DFT results

Crystal & Space group & Case & Functional & Remark & Result \\
\hline
orthorhombic InCuO & Cmme, #67 & - & GGA-PBEsol & - & electronic density of states near the Fermi level (within about 0.4 eV) 0.165 states/eV per atom \\
cubic FeMn$_{2}$O$_{4}$ & Fd$\bar{3}$m, #227 & at the lattice parameters of FeNi$_{2}$O$_{4}$ & GGA-PBE & - & electronic density of states near the Fermi level (within about 0.4 eV) 0.706 states/eV per atom; spin polarization near the Fermi level -98.14 %; largest single-site spin moment (m$_{max}$) 3.311 μ_B \\
cubic Mo$_{4}$GaTe$_{8}$ & F$\bar{4}$3m, #216 & (001)-plane biaxial strain: -1% & GGA-PBE & doubtful: the average over energy may be far from the value at the Fermi level itself, and can even change the other way & electronic density of states near the Fermi level (within about 0.4 eV) 0.388 states/eV per atom; spin polarization near the Fermi level -23.87 % \\
hexagonal Zr$_{2}$Fe$_{3}$Ga & P6$_{3}$/mmc, #194 & (10$\bar{1}$0)-plane biaxial strain: +0.8% & GGA-PBEsol & - & electronic density of states near the Fermi level (within about 0.4 eV) 0.716 states/eV per atom; spin polarization near the Fermi level 2.51 %; largest single-site spin moment (m$_{max}$) 1.532 μ_B; E$_{strain}$ 1.832 meV atom⁻¹; average in-plane normal stress (+ tensile, − compressive) 2.518 GPa \\
ZrSiC2 & Pm & - & GGA-PBEsol & - & electronic density of states near the Fermi level (within about 0.4 eV) 0.236 states/eV per atom \\
trigonal HfTaMoC$_{3}$ & P$\bar{3}$m1, #164 & ordered P$\bar{3}$m1 structure with 0% unlike-atom pairs & TPSS & - & electronic density of states near the Fermi level (within about 0.4 eV) 0.350 states/eV per atom \\
hexagonal CuMgSe$_{2}$ & P$\bar{6}$m2, #187 & - & PBE+D3(BJ) & - & electronic density of states near the Fermi level (within about 0.4 eV) 0.455 states/eV per atom \\
monoclinic Mg$_{10}$GeBi & C2, #5 & at p = 3 GPa & GGA-PBEsol & - & electronic density of states near the Fermi level (within about 0.4 eV) 0.418 states/eV per atom \\
monoclinic TiPt$_{3}$SSe$_{7}$ & Pm, #6 & at p = 2 GPa & r²SCAN & - & electronic density of states near the Fermi level (within about 0.4 eV) 0.198 states/eV per atom \\
cubic CaMgPt$_{6}$O$_{8}$ & Pm$\bar{3}$, #200 & (110)-plane biaxial strain: +3% & LAK & doubtful & electronic density of states near the Fermi level (within about 0.4 eV) 0.191 states/eV per atom \\
NbWMo2S8 & Pmm2 & -2% uniaxial strain along [100] & GFN1-xTB (tight binding) & - & electronic density of states near the Fermi level (within about 0.4 eV) 0.287 states/eV per atom; E$_{strain}$ 2.966 meV atom⁻¹; σ (uniaxial, tension positive) -3.001 GPa \\
hexagonal CrNbAs$_{2}$Cl$_{2}$ & P$\bar{6}$m2, #187 & - & r²SCAN & - & electronic density of states near the Fermi level (within about 0.4 eV) 0.293 states/eV per atom \\